DFT results

[r²SCAN+rVV10] monoclinic MoO2 (10-1) on top of cubic ZnTe (110): shortest interatomic distance across the interface = 1.93 angstrom, interfacial dipole = -0.14 eV
[r²SCAN+rVV10] P21/m HfSe3(001) on R-3m B6P(10-11): shortest interatomic distance across the interface = 1.96 angstrom, interfacial dipole = -0.71 eV